According to ωB97M-V//ωB97X-D3(BJ), gaseous InO2 (name: indium dioxide) (remark: a ground state's spin is unsure; spin-contaminated) has a change in the cation's energy on relaxing from the neutral's geometry of -0.21 eV. At the ωB97M-V//ωB97X-D3(BJ) level, gaseous Mn(OH)2 (name: dihydroxomanganese) shows a change in the cation's energy on relaxing from the neutral's geometry of -0.73 eV and a change in the anion's energy on relaxing from the neutral's geometry of -0.13 eV. At the ωB97M-V//ωB97X-D3(BJ) level, gaseous GeF2Br (name: bromodifluorogermyl radical) shows a change in the cation's energy on relaxing from the neutral's geometry of -1.21 eV and a change in the anion's energy on relaxing from the neutral's geometry of -0.84 eV. According to ωB97M-V//ωB97X-D3(BJ), gaseous Sb(SH)3 (name: tris(sulfanyl)antimony) has a change in the cation's energy on relaxing from the neutral's geometry of -0.41 eV and a change in the anion's energy on relaxing from the neutral's geometry of -1.06 eV. According to ωB97M-V//ωB97X-D3(BJ), gaseous TeO2(OH)2 (name: dihydroxodioxotellurium) has a change in the cation's energy on relaxing from the neutral's geometry of -0.70 eV and a change in the anion's energy on relaxing from the neutral's geometry of -1.22 eV. According to ωB97M-V//ωB97X-D3(BJ), gaseous ZnCl(dmae) (name: chloro(2-dimethylaminoethoxo)zinc) has a change in the cation's energy on relaxing from the neutral's geometry (the cation is rearranged) of -0.91 eV. At the ωB97M-V//ωB97X-D3(BJ) level, gaseous Mg(EtCp)2 (name: bis(ethylcyclopentadienyl)magnesium) shows a change in the cation's energy on relaxing from the neutral's geometry of -0.22 eV. At the ωB97M-V//ωB97X-D3(BJ) level, gaseous N2H (name: diazenyl radical) (remark: the neutral has a lower form) shows a change in the cation's energy on relaxing from the neutral's geometry of -1.18 eV.